Calculated properties

formula	case	theory	remark	result
amorphous TiO2 with 4.1 OH per nm²	reaction [C5H7O2]* + MoO2Cl2 → Cl* + [C5H7O2]MoO2Cl* at a full inhibitor layer of acetylacetone (enol) (bound by Hacac + OH* → C5H7O2* + H2O; 2.0 per nm²), less one molecule per cell,, 1.46 nm² cell	rev-vdW-DF2//r²SCAN+rVV10	not checked against measurements; one patch of a glass that a learned potential made	transition-state energy referenced to the reactants at infinite separation 0.23 eV; activation barrier relative to the adsorbed state 1.11 eV; ΔEr for forming the adsorbed products from the non-interacting reactants -0.59 eV
amorphous Al2O3 with 7.2 OH per nm²	reaction [C5H9O2]* + MoO2Cl2 → Cl* + [C5H9O2]MoO2Cl at a full inhibitor layer of pivalic acid (bound by tBuCOOH + OH* → C5H9O2* + H2O; 3.6 per nm²), less one molecule per cell,, 1.11 nm² cell	optB88-vdW//r²SCAN+rVV10	not checked against measurements; from a constrained structure, not a true saddle; one patch of a glass that a learned potential made; the products lie above the transition state; the slab has a lower form	transition-state energy referenced to the reactants at infinite separation 0.77 eV